AlGa3SnAs2Se in Cm / r2SCAN / calculated bandgap 0.8 eV
Rh5Cd in P4/mmm, -1.2% uniaxial strain along [110] / r2SCAN+rVV10 / calculated bandgap 0.0 eV
IrCu₈ in I4/mmm, no. 139 / r2SCAN+rVV10 / density of electronic states g(E) within roughly 0.2 eV on either side of the Fermi level 0.431 states/eV per atom
Ba₂RuSnO₆ in P4/mmm, no. 123 / MACE-MPA-0 (machine-learned potential) / ΔEf -2.1 eV atom⁻¹
L12 Fe₃Ga, under biaxial strain of +1% in the (001) plane / PBEsol / net spin moment 1.7 μ_B/atom
YbNi₄Cd in F4̄3m, no. 216, under biaxial strain of -1% in the (111) plane / PBEsol (remark: without LO-TO splitting) / highest-frequency Γ mode without LO–TO splitting 324 1/cm
GaAl3N3As in Pm / r2SCAN / lowest ω_opt(Γ) (< 0 if imaginary) 94.09 1/cm
ScPdCdZn in F-43m / HSE03+SOC / calculated bandgap 0.0 eV
Zr₂SiAsTe₂ in P4̄m2, no. 115, in the Zr₂GeAsTe₂ lattice / HSE06+D3(BJ) / calculated bandgap 0.0 eV
Cs₃OI in Pm3̄m, no. 221 / LDA / mean atomic volume 36 Å^3/atom
SrNi₂Cu₃ in P6/mmm, no. 191 / r2SCAN / ΔEf 0.0 eV atom⁻¹
Ti₃Mo₃IrCu in R3, no. 146 / HSE06 / density of electronic states g(E) within roughly 0.2 eV on either side of the Fermi level 0.549 states/eV per atom
GaAlPSb in R3m, no. 160 / PBEsol / polycrystalline transverse sound velocity 2.968 km s⁻¹ / elastic Debye temperature θD 339.3 K
NiGa₂Se₄ in P4̄2m, no. 111 / HSE06 / maximum local spin moment 1.542 μB
TaWRu₄Ag₂ in C2/m, no. 12 / PET-MAD-S 1.6 (machine-learned potential) / bulk modulus 239 GPa
In₄SbN₃ in Pm3̄m, no. 221 / r2SCAN / ΔEf 0.8 eV atom⁻¹
Ga₂Al₂AsN₃ in P3m1, no. 156 / SCAN+rVV10 / density of electronic states g(E) within roughly 0.2 eV on either side of the Fermi level 0.145 states/eV per atom
ordered Sn₀.₄Ge₀.₃Si₀.₃ in Imm2, no. 44 / MACE-MPA-0 (machine-learned potential) / modulus of rigidity (Hill average) 21.72 GPa / Hill Young's modulus EH 58.08 GPa / ν (Hill average) 0.337 / calculated Vickers hardness (empirical relation) 3.280 GPa / longitudinal wave speed cL in a polycrystal 4.279 km s⁻¹ / polycrystalline transverse sound velocity 2.121 km s⁻¹
TaW₂Mo in Immm, no. 71, at a pressure of 16 GPa / HSE06 / calculated bandgap 0.0 eV
SrPdSb in P6̄m2, no. 187 / MACE-MPA-0 (machine-learned potential) / lowest ω_opt(Γ) (< 0 if imaginary) 71.64 1/cm
ordered Ta₀.₅Nb₀.₅W₅ in P1̄, no. 2 / PET-MAD-S 1.6 (machine-learned potential) (remark: without LO-TO splitting) / highest-frequency Γ mode without LO–TO splitting 228 1/cm
Ag₃AuS₂ in R3̄m, no. 166 / PBEsol / ΔEf 0.0 eV atom⁻¹
Zr₃CuZn₂ in P4/mmm, no. 123 / HSE06 / ΔEf -0.2 eV atom⁻¹
Ca₅Mg in P6̄2m, no. 189 / mBEEF / mean atomic volume 41 Å^3/atom